First-principles data

Ti₃Co₃Ge₂Si in P-62m was studied in DFT-LDA, where its magnetization M equals 0.00 μ_B/atom. Within CHGNet 0.3.0 (machine-learned potential), Ta7Fe6 in R-3m (-0.8% biaxial strain in the (0001) plane) is found to have a ΔE vs. the undeformed cell of 1.013 meV per atom and a ⟨σ∥⟩ (tension positive) of -1.357 GPa. ScLuO3 in P3m1 (+0.8% biaxial strain in the (0001) plane) was studied in DFT (PBEsol) (remark: without LO-TO splitting), where its highest Γ-point phonon frequency equals 549 cm⁻¹. BaNiSTe in Pmm2 was studied in DFT (PBEsol), where its volume equals 24.7 Å³ per atom. Within PBE+D3(BJ), InGa₇Se₇S in P3m1 ([1-100], [0001] shear strain component = +1.5%) is found to have a CBM effective mass of 0.12 m_0. CuAu-ordered InGaSb2 in P-4m2 was studied in DFT (PBEsol), where its volume equals 31.6 Å³ per atom. InGaAl2O6 in R3 was studied in DFT (PBE), where its hole effective mass mh* harmonically averaged over directions equals 1.843 m_0, its arithmetic mean of the Voigt and Reuss shear moduli equals 91.19 GPa, its Young's modulus (Voigt–Reuss–Hill average) equals 236.0 GPa, its single-crystal elastic constant C11 equals 357.1 GPa and its single-crystal elastic constant C12 equals 148.2 GPa. Within DFT (r2SCAN), GaAl₂P₂As in Cm (remark: doubtful: it includes the strain energy of another functional's geometry) is found to have a formation energy from the elements of -0.63 eV/atom. HfTiO₄ (hafnium titanate) in P-42₁m ([100] axis strained by +1%, remaining dimensions unchanged) was studied in DFT (r2SCAN) (remark: doubtful), where its CBM effective mass equals 3.35 m_0. TaMn₂ Laves phase was studied in DFT (r2SCAN), where its magnetization M equals 0.79 μ_B/atom. Within DFT (PBEsol), a 2D sheet of As₄Se₃S₃ (uniaxial ε = +2% along the shortest lattice translation) is found to have an a-axis length of 4.224 Å, a unit-cell edge length b of 11.64 Å, a mean nearest-neighbour distance of 2.315 Å, a vertical distance between the top and bottom atoms of 2.798 Å, a shortest Se nearest-neighbour distance of 2.391 Å and a largest Se–ligand distance in the first coordination shell of 2.454 Å. tin strontium titanium oxide (SnSrTi₂O₆) in P4mm was studied in DFT (PBEsol) (remark: doubtful), where its CBM effective mass equals 0.70 m_0. Within PW91, GaAlN2 in P3m1 (+1.5% biaxial strain in the (0001) plane) is found to have a computed minimum direct band gap of 2.504 eV. Within optB88-vdW, Mg4Se3S in Pm-3m is found to have a volume of 20.4 Å³ per atom. Within DFT (PBE), Ge3Si3N8 in R3 (-1.2% biaxial strain in the (10-10) plane) (remark: doubtful) is found to have a hole effective mass mh* harmonically averaged over directions of 1.443 m_0 and a ΔE vs. the undeformed cell of 4.437 meV per atom. Within DFT (PBE), magnesium yttrium arsenide (Mg₃Y₂As₄) in P-43m (-0.75% biaxial strain parallel to (001)) is found to have a minimum optical phonon frequency ω_min at the Γ point (imaginary modes negative) of 68.90 cm⁻¹, a ⟨ε∞⟩ of 8.171 and an orientationally averaged refractive index in the long-wavelength limit of 2.858. Within DFT (PBEsol), lead iron tin oxide (PbFe₂SnO₆) in Fm-3m is found to have a formation energy from the elements of -1.19 eV/atom. BaHF (barium fluorohydride) in F-43m was studied in SevenNet-l3i5 (machine-learned potential), where its bulk modulus B0 equals 38 GPa. rubidium silver bismuth oxide (RbAgBi₂O₄) in C2 was studied in HSE06@PBE, where its computed minimum direct band gap equals 3.275 eV. Within PET-OMAD-S (machine-learned potential), NaSi₂N₃ in Cmc2₁ ([100], [001] shear strain component = +3.38%) is found to have a ΔE vs. the undeformed cell of 3.137 meV per atom and a shear stress σs of 2.819 GPa. Within DFT (PBEsol), hexagonal gadolinium(III) oxide in P-3m1 (-4.5% [1-100] uniaxial strain) is found to have an a-axis length of 3.607 Å, a unit cell dimension c of 5.914 Å, a ρ_calc of 8.724 g cm⁻³, a mean nearest-neighbour distance of 2.255 Å, a shortest Gd nearest-neighbour distance of 2.213 Å and a largest Gd–ligand distance in the first coordination shell of 2.662 Å. When unstrained Gd2O3 (Ia-3) is measured, the density is 7630 kg/m³. Within DFT (PBEsol), Co2PtNiSi4 in Pm (+2% biaxial strain in the (010) plane) is found to have a volume of 12.5 Å³ per atom. Within r2SCAN+D3(BJ)-ATM, Ta₂Nb₂S₅Te₃ in Cm is found to have a computed bandgap energy of 0.00 eV. Within vdW-DF, intermetallic HfMoPt₈ in P-1 (-2.4% [001] uniaxial strain) is found to have a volume of 16.5 Å³ per atom. Within PET-OMat-S (machine-learned potential), intermetallic Nb₃Mo₃Al₂ in R32 is found to have a volume of 16.5 Å³ per atom. Within PBE+U, BaCoC2O6 in C2/m is found to have a formation energy from the elements of -2.17 eV/atom. Ga2GeSiO7 in Cm (on the lattice of In2GeSiO7) was studied in GW (G₀W₀@PBE), where its computed minimum direct band gap equals 3.403 eV. Within MACE-MPA-0 (machine-learned potential), intermetallic Co₂PtNi in R3m is found to have a volume of 12.5 Å³ per atom. PbZn₂SeTe₂ in Cm was studied in DFT-LDA, where its computed bandgap energy equals 0.40 eV. In2TeSe in Cm (-3.6% biaxial strain in the (001) plane) was studied in PBE+D3(BJ), where its computed bandgap energy equals 0.82 eV. Within DFT (PBE), cesium rubidium tin chloride (CsRbSn₂Cl₆) in P4/mmm is found to have a formation energy from the elements of -1.45 eV/atom. Within MACE-MPA-0 (machine-learned potential), Zr4O7Se in Pmm2 is found to have a volume of 14.1 Å³ per atom.